Simulation summary

crystal & system & theory & remark & ground-state partial charge on Al from Bader analysis [e] & atoms-in-molecules (AIM) charge on Al with the core vacancy present and its charge counted [e] & initial-state Al 2p3/2 CLS range over like atoms (max − min) [eV] \\
\hline
pristine NiAl(110) & surface Al atom (bonded to 6 Ni and 3 Al, and to Cl of the adsorbate; 0.2 Å above the adsorbate-free surface's top heavy atom; one of 4 alike) beside reacted SnCl4 (split into Cl3Sn (on Al and Ni) and Cl (on Al and Ni)), adsorption density 1.08 nm⁻² & r²SCAN on r²SCAN+rVV10 geometries & other products may be lower & 1.81 & 0.42 & 0.17 \\